First-principles data

HSE06 predicts that a pair made of a tin substitutional on hafnium and a magnesium substitutional on hafnium in monoclinic HfO$_2$ has a metastable acceptor ionization energy (0/-) of 1.85 eV, a metastable (0/-) charge transition level below the CBM of 3.84 eV, a metastable (-/2-) charge transition level above the VBM of 1.03 eV, a metastable (-/2-) charge transition level below the CBM of 4.66 eV, a metastable (2-/3-) charge transition level above the VBM of 5.02 eV and a metastable (2-/3-) charge transition level below the CBM of 0.67 eV.